hexagonal Co3ZrB2 (P6/mmm) was studied in WC, where its theoretical energy band gap equals 0.00 eV.

monoclinic ZrHfO4 (C2/m) was studied in optB88-vdW, where its volume per atom equals 14.4 Å3/atom.

An atomically thin sheet of brucite-type H2MnO2 (1 layer) was studied in rev-vdW-DF2 (remark: not the ground state), where its electron affinity χ equals 2.12 eV.

Within revPBE+D3(BJ), an atomically thin sheet of orthorhombic HgSO4 (Pmn2_1) (2 layers) is found to have an ionization energy of 7.04 eV.

Within PBE, the neutral phosphorus vacancy (next to 2 Ga and 2 In) in orthorhombic Ga4InP5 (Imm2) (30-atom cell) (remark: doubtful) is found to have a M_tot per cell of 0.335 μ_B and a highest spin moment of any atom of 0.035 μ_B.

hexagonal Pd5Sr (P6/mmm) was studied in PBEsol, where its theoretical energy band gap equals 0.00 eV.

The neutral lead vacancy in tetragonal InPbLi2 (P4/mmm) (32-atom cell) was studied in PBE, where its average outward displacement of the defect's nearest neighbors equals -0.068 Å and its largest host-atom relaxation distance equals 0.095 Å.

Within PBE, Al3GaP3As (Cm) is found to have a volume per atom of 21.5 Å3/atom.

Within MACE-MPA-0 (machine-learned potential), In5As4Sb (I-4m2) is found to have a c44 of 28.21 GPa, a Poisson's ratio (Voigt–Reuss–Hill average) of 0.326, an empirical Vickers hardness estimate of 2.896 GPa, a longitudinal acoustic velocity (polycrystalline average) of 3.735 km/s, a polycrystalline transverse sound velocity of 1.896 km/s and an elastic Debye temperature θ_D of 201.4 K.

tetragonal MgAs2O6 (P4_2/mnm) was studied in HSE06@PBE, where its theoretical energy band gap equals 2.44 eV.

Mercury on the aluminum site (site 3 of 3) in rhombohedral Al3GaO6 (R3) (1 in 12) was studied in PBEsol (remark: doubtful: it includes the strain energy of another functional's geometry), where its substitution energy E_sub equals 9.80 eV.

The neutral rubidium vacancy in cubic MgRbF3 (40-atom cell) was studied in PBE+D3 (remark: doubtful), where its M_tot per cell equals 0.000 μ_B and its highest spin moment of any atom equals 0.000 μ_B.